First-principles data

gamma-silicon nitride (space group Fd-3m), [001] axis strained uniaxially by +2.4% / LAK / elastic strain energy 6.595 meV atom⁻¹ / uniaxial stress (+ tensile, − compressive) 10.63 GPa
CPb4Si3 (space group P3m1) / DFT (PBEsol) / elastic stiffness constant C33 107.2 GPa / elastic stiffness constant C44 20.93 GPa / Poisson's ratio from the Hill-averaged bulk and shear moduli 0.294 / polycrystalline longitudinal elastic wave velocity vl 3.437 km s⁻¹ / vt (polycrystal) 1.856 km s⁻¹ / θD from elastic constants 206.4 K
Ge2MoNb3Si2 (space group Pmm2) / PET-OMAD-S (machine-learned potential) (remark: doubtful: it relaxed to a cell whose proportions differ from the given one's by over 8%; without LO-TO splitting) / top zone-centre optical mode 409 cm^-1
Mn4CP (space group I422) / MS-B86bl / heat of formation 0.10 eV per atom
CaScZn4 (space group Pmmm), -1% biaxial strain in the (001) plane / r2SCAN+D3(BJ) / cell volume per atom 18.1 Å³/atom
beta-Al2TiO5 (space group Cmcm), +2% uniaxial strain along [001] / DFT (PBEsol) (remark: without LO-TO splitting) / top zone-centre optical mode 862 cm^-1
CsZnScF6 (space group P312) / DFT (PBEsol) / ε(0) 6.4
Ga2N4SiZn (space group I-42m) / SCAN+rVV10 / cell volume per atom 10.7 Å³/atom
TiCo5 (space group Cmmm) / DFT-LDA / DOS near EF (about ±0.4 eV) 1.254 states/eV per atom / DOS spin polarization near EF -32.07 % / largest atomic spin magnetic moment 1.254 Bohr magnetons
CdS4Se2Zn5 (space group P3m1), at p = 0.5 GPa / r2SCAN meta-GGA (remark: without LO-TO splitting) / top zone-centre optical mode 344 cm^-1
Lu2S2Te (space group P-3m1), on the lattice of La2S2Te / r2SCAN meta-GGA / calculated smallest direct gap 2.593 eV
BaY2O4 (barium yttrium oxide) (space group Fd-3m) / r2SCAN meta-GGA / lowest ω_opt(Γ) (< 0 if imaginary) 110.7 cm^-1 / average electronic part of the relative permittivity 3.651 / isotropically averaged refractive index n(λ → ∞) 1.911 / optical anisotropy Δn (ne − no) 0.000
FeC2N2S2 (space group C2/m), +1.5% uniaxial strain along [100] / HISS (remark: not the ground state) / magnetization M 0.57 Bohr magnetons per atom
TiRu2 (space group Fd-3m), on the lattice of TiCo2 / r2SCAN meta-GGA / ⟨dNN⟩ 2.460 angstrom / mean distance between the ruthenium site and the 6 closest atoms 2.326 angstrom
In3PS3 (space group Cm), keeping the In3AsS3 lattice / PET-OMAD-S (machine-learned potential) (remark: without LO-TO splitting) / top zone-centre optical mode 339 cm^-1
YNiRh (space group P-6m2) / MACE-MPA-0 (machine-learned potential) / heat of formation -0.52 eV per atom
BaZnO2 (barium zincate) (space group Cmcm), -1.5% biaxial strain parallel to (001) / r2SCAN meta-GGA / elastic strain energy 5.359 meV atom⁻¹ / avg. in-plane stress (+ = tension) -3.676 GPa
FeNi5 (space group P2/m) / HSE12 / cell volume per atom 11.4 Å³/atom
CoTeI (space group Pmmn) / DFT-LDA (remark: without LO-TO splitting) / top zone-centre optical mode 256 cm^-1
K2LiIrCl6 (space group I4/m) / HSE12s / calculated smallest direct gap 3.599 eV / reciprocal of the direction-averaged inverse hole effective mass 2.689 mₑ / modulus of rigidity (Hill average) 9.70 GPa / Young's modulus (Voigt–Reuss–Hill average) 25.87 GPa / elastic stiffness constant C11 46.05 GPa / elastic stiffness constant C12 14.98 GPa
CuGaIrZn (space group I-4m2) / r2SCAN meta-GGA / heat of formation -0.26 eV per atom
Al2GaN4Sc (space group Pmm2) / HSE06 hybrid DFT / heat of formation -1.25 eV per atom
GaInS2Se (space group Cmc2_1) / SevenNet-0+D3(BJ) (machine-learned potential) / heat of formation -0.68 eV per atom
Be4O3Te (space group P-43m) / r2SCAN+D3(BJ) (remark: doubtful: it includes the strain energy of another functional's geometry) / ΔH_mix relative to BeTe (F-43m) and BeO (F-43m) 774.7 meV atom⁻¹
Ca3N2 (calcium nitride) (space group P-3m1) / DFT (PBEsol) / calculated band-gap energy 1.77 eV [observed: Ca3N2 (α, anti-bixbyite, Ia-3): band gap 1.55 eV]
Au2CrO2 (space group P-3m1), +1% biaxial strain in the (0001) plane / DFT (PBEsol) (remark: doubtful) / DOS near EF (about ±0.2 eV) 0.474 states/eV per atom
CsLiMgO2 (space group C2/m) / DD-RSH-CAM / calculated band-gap energy 6.82 eV
I8NaRb3 (space group Cm) / DFT (PBEsol) / heat of formation -1.16 eV per atom
AgAl5 (space group Pmmm) / r2SCAN meta-GGA / cell volume per atom 16.2 Å³/atom
Ga3In3S2SeTe3 (space group P1) / MACE-MPA-0+D3(BJ) (machine-learned potential) / cell volume per atom 27.3 Å³/atom
Ag3AuGa2La2Mg2 (space group C2) / HSE06 hybrid DFT / cell volume per atom 22.5 Å³/atom
F2LiMn3S4 (space group P-3m1), [11-20] axis strained by +2%, remaining dimensions unchanged / r2SCAN meta-GGA / magnetization M 1.20 Bohr magnetons per atom